Compound	Space group	Case	Theory	Remark	WF [eV]
GeBiSbTe4	-	Sn at the Bi position in a sheet, 1 in every 4 substituted	LAK	doubtful: the k-mesh, or the interpolation on it, may be too coarse	4.81
SrCuCo2F8	Cmmm, #65	(010)-oriented surface, 10.8-Å-thick slab	GGA-PBEsol	doubtful: the cell isn't fully relaxed	5.52
Y<sub>4</sub>CuZn<sub>2</sub>Ga	#166	(11-20)-oriented surface, d<sub>slab</sub> = 4.9 Å	DFT-LDA	-	3.55
HfFeRhAl	-	(110) film, ca. 9 Å thick, outermost aluminum exchanged for gallium	GGA-PBEsol	-	4.39